c-boron nitride, N vacancy (VN), charge +3, atom: B with 3 N at 1.46 Å, 1.9 Å from the defect by HSE06 ΔSCF on r²SCAN geometries (remark: such values missed their lab check, which had only other elements) -> ΔBE(B 1s) vs. defect-free bulk 2.58 eV
α-Al2O3 (0001) (hydroxylated, bridging OH: 15.3 nm⁻²), B atom (in B2H5; bonded to 3 H and B, and to O of the surface) of the adsorbed product of the step O-H* + B2H6 → O-B2H5* + H2, areal coverage of 0.73 per square nanometer by r²SCAN ΔSCF on r²SCAN+rVV10 geometries (remark: not checked against measurements; the product may have lower forms) -> B 1s XPS chemical shift referenced to the B atom bonded to B and 4 H in the free B2H6 molecule -0.94 eV, initial-state contribution to the B 1s core-level shift relative to B bonded to 4 H and B in gas-phase B2H6 0.27 eV, relaxation contribution to the B 1s chemical shift, referenced to boron bonded to 4 H and one B in the free B2H6 molecule -1.21 eV
4H-silicon carbide (space group P63mc, hexagonal), B-C pair (B_Si–C_i), 4H polytype, charge +1, on the Si site with 4 C at 1.88 to 1.89 Å, atom: B with 3 C at 1.46 to 1.57 Å, part of the defect by HSE06 ΔSCF on r²SCAN geometries (remark: such values missed their lab check, which had only other elements) -> B 1s core-level binding energy shift relative to substitutional B on the Si site in charge state -1 0.79 eV
unpassivated silicon (100) in the p(2×2) tilted-dimer structure, B atom (in B2H6; bonded to 3 H, and to Si of the surface) of reacted B2H6 (rearranged), areal coverage of 0.85 per square nanometer by PBEsol ΔSCF on r²SCAN+rVV10 geometries (remark: not checked against measurements; other products may be lower) -> B 1s XPS chemical shift referenced to the B atom bonded to B and 4 H in the free B2H6 molecule -3.39 eV
β-Si3N4 (0001) facet functionalized with NH2 at 6.0/nm² and NH at 6.0/nm², B atom (bonded to 3 Cl, and to N of the surface) of intact adsorbed BCl3, areal coverage of 0.67 per square nanometer by r²SCAN ΔSCF on r²SCAN+rVV10 geometries (remark: not checked against measurements) -> B 1s binding energy shift relative to B bonded to 3 Cl in gas-phase BCl3 -3.41 eV, initial-state component of the B 1s binding energy shift with respect to B coordinated by 3 Cl atoms in gaseous BCl3 -2.10 eV, screening contribution to the B 1s binding energy shift with respect to B bound to 3 Cl atoms in gaseous BCl3 -1.31 eV
cubic boron arsenide (space group F-43m, #216), zinc at the boron position, charge -1, atom: B with 4 As at 2.05 to 2.08 Å, 3.4 Å from the defect by HSE06 ΔSCF on r²SCAN geometries (remark: such values missed their lab check, which had only other elements) -> ΔBE(B 1s) vs. defect-free bulk -0.43 eV
α-quartz silica (space group P3221, trigonal), B-Zr pair (BSi–ZrSi), charge -1, atom: B with 4 O at 1.46 to 1.49 Å, part of the defect by HSE06 ΔSCF on r²SCAN geometries (remark: such values missed their lab check, which had only other elements) -> B 1s core-level binding energy shift relative to substitutional B on the Si site in charge state -1 -0.38 eV
bare Ir(111), B atom (in BCl2; bonded to 2 Cl, and to Ir of the surface) of reacted BCl3 (split into BCl2 (on Ir) and Cl (on Ir)), coverage 0.98 per nm² by RPBE ΔSCF on r²SCAN+rVV10 geometries (remark: not checked against measurements; other products may be lower) -> boron 1s core-electron binding energy shift (ΔCEBE) from B bonded to 3 Cl in gaseous BCl3, after addition of the work function of the surface without adsorbate -3.90 eV
pristine RuAl(110), B atom (in B2H4; bonded to 3 H and B, and to Ru of the surface) of reacted B2H6 (split into B2H4 (on Ru) and 2 × H (on Ru)), areal coverage of 1.00 per square nanometer by r²SCAN ΔSCF on r²SCAN+rVV10 geometries (remark: not checked against measurements; other products may be lower) -> ΔBE(B 1s) vs. B bonded to 4 H and B in B2H6(g) after adding Φ of the adsorbate-free surface -3.89 eV, initial-state component of the B 1s binding-energy shift with respect to B bonded to 4 H and another B in the free B2H6 molecule (vacuum-referenced by adding the adsorbate-free surface's work function) -0.53 eV, final-state contribution to the B 1s core-level shift relative to B bonded to 4 H and B in gas-phase B2H6 after adding the work function of the adsorbate-free surface -3.36 eV
h-BN on monolayer WSe2, B atom (bonded to 3 N at 1.44 Å; 1.8 Å into the h-BN from the interface) in a stack by HSE06 ΔSCF on HSE06+D3(BJ) geometries (remark: atoms' shifts narrowly missed their lab check; one small model of the interface) -> core-level B 1s binding-energy shift (relative to the mean line inside the h-BN) -0.08 eV
amorphous HfO2 surface with OH at an areal density of 6.7 nm⁻², B atom (bonded to 3 Cl, and to O of the surface) of intact adsorbed BCl3, areal coverage of 0.84 per square nanometer by PBEsol ΔSCF on r²SCAN+rVV10 geometries (remark: not checked against measurements; one small patch, and a learned potential made the glass; a bond of the surface opens) -> B 1s binding energy shift relative to B bonded to 3 Cl in gas-phase BCl3 -2.59 eV
wurtzite gallium nitride (space group P63mc, hexagonal), B-Mg pair (BGa–MgGa), charge -1, atom: B with 4 N at 1.59 to 1.70 Å, part of the defect by r²SCAN ΔSCF (remark: such values missed their lab check, which had only other elements) -> B 1s core-level binding energy shift relative to substitutional B on the Ga site in charge state 0 -0.50 eV, B 1s initial-state CLS vs. B_Ga (q = 0) -0.52 eV, final-state contribution to the B 1s core-level shift relative to B on the Ga site in charge state 0 0.02 eV
bare Rh(111), B atom (in BCl2; bonded to 2 Cl, and to 2 Rh of the surface) of reacted BCl3 (split into BCl2 (on Rh) and Cl (on Rh)), coverage 1.01 per nm² by r²SCAN ΔSCF on r²SCAN+rVV10 geometries (remark: not checked against measurements; other products may be lower) -> boron 1s core-electron binding energy shift (ΔCEBE) from B bonded to 3 Cl in gaseous BCl3, after addition of the work function of the surface without adsorbate -4.97 eV, boron 1s chemical shift (initial-state part, relative to boron bonded to 3 Cl in BCl3 vapour, after adding the work function of the surface without adsorbates) -1.38 eV, core-hole screening part of ΔEB(B 1s) relative to B coordinated by 3 Cl in BCl3(g), with the adsorbate-free work function Φ added -3.59 eV
diamond-cubic Ge (space group Fd-3m), B on Ge's site next to Sn on Ge's site, at the measured lattice, charge -1, atom: B with 3 Ge at 2.12 Å and 1 Sn at 2.30 Å, part of the defect by HSE06 ΔSCF on r²SCAN geometries (remark: such values missed their lab check, which had only other elements; one k-point can split like atoms by about 0.3 eV) -> B 1s core-level binding energy shift relative to substitutional B on the Ge site in charge state -1 -0.18 eV
zinc-blende Si0.5Ge0.5, B-P pair (BGe–PGe), an ordered alloy, charge 0, atom: B with 4 Si at 2.08 to 2.11 Å, part of the defect by r²SCAN ΔSCF (remark: such values missed their lab check, which had only other elements; one k-point can split like atoms by about 0.3 eV) -> B 1s core-level binding energy shift relative to substitutional B on the Ge site in charge state -1 0.34 eV, B 1s initial-state CLS vs. B_Ge (q = -1) 0.35 eV, final-state contribution to the B 1s core-level shift relative to B on the Ge site in charge state -1 -0.01 eV
cubic diamond (carbon), B-O pair (BC–OC), charge +1, atom: B with 3 C at 1.55 Å and 1 O at 1.69 Å, part of the defect by r²SCAN ΔSCF (remark: such values missed their lab check, which had only other elements) -> B 1s core-level binding energy shift relative to substitutional B on the C site in charge state -1 3.87 eV, B 1s initial-state CLS vs. B_C (q = -1) 3.68 eV, final-state contribution to the B 1s core-level shift relative to B on the C site in charge state -1 0.19 eV